M-type LuO4Ta, vacant O site, Wyckoff site 8f, x = 0.25, y = 0.47, z = 0.22 by HSE06 -> transition level ε(+1/+2) measured from the VBM 3.61 eV, transition level ε(+1/+2) measured down from the CBM 2.10 eV, transition level ε(0/+1) measured from the VBM 3.84 eV, transition level ε(0/+1) measured down from the CBM 1.88 eV, transition level ε(-1/0) measured from the VBM 5.17 eV, transition level ε(-1/0) measured down from the CBM 0.55 eV
Bi6HfO16P2 (C2, monoclinic), N-for-O substitution, 2b position, fractional coordinates 0, 0.76, 0.5 by r2SCAN with HSE06 band edges (remark: further charges may be stable) -> transition level ε(-1/+3) measured from the VBM 1.57 eV, transition level ε(-1/+3) measured down from the CBM 2.55 eV
AgBHg2S4 (Pmn2_1, orthorhombic), Be-for-B substitution by r2SCAN with HSE06 band edges -> transition level ε(-1/+1) measured from the VBM 0.40 eV, transition level ε(-1/+1) measured down from the CBM 1.24 eV
Al7FO16Sr6 (I-42d, tetragonal), Cl-for-O substitution, 16e Wyckoff site, (x, y, z) = (0.07, 0.19, 0.31) by HSE06 -> transition level ε(0/+1) measured from the VBM 4.06 eV, transition level ε(0/+1) measured down from the CBM 1.20 eV, transition level ε(-1/0) measured from the VBM 4.12 eV, transition level ε(-1/0) measured down from the CBM 1.15 eV
monoclinic HfO2 (P21/c), In on Hf's site next to interstitial H by PBE0 -> transition level ε(0/+1) measured from the VBM 0.76 eV, transition level ε(-2/0) measured from the VBM 4.74 eV
BaO9Ti4 (Pmmn, orthorhombic), N-for-O substitution, 4e Wyckoff site, (x, y, z) = (0.25, 0.6, 0.94) by r2SCAN with HSE06 band edges -> transition level ε(+2/+3) measured from the VBM 1.41 eV, transition level ε(+2/+3) measured down from the CBM 3.02 eV
Li2Mg2O12S3 (Pbcn, orthorhombic), Li-on-Mg antisite defect by r2SCAN with HSE06 band edges (remark: further charges may be stable) -> transition level ε(-1/0) measured from the VBM 2.11 eV, transition level ε(-1/0) measured down from the CBM 5.66 eV
B6HfO18Sr7 (R-3, rhombohedral), F-for-O substitution, Wyckoff site 18f, x = 0.01, y = 0.74, z = 0.8 by HSE06 (remark: further charges may be stable) -> transition level ε(-1/+1) measured from the VBM 4.76 eV, transition level ε(-1/+1) measured down from the CBM 1.37 eV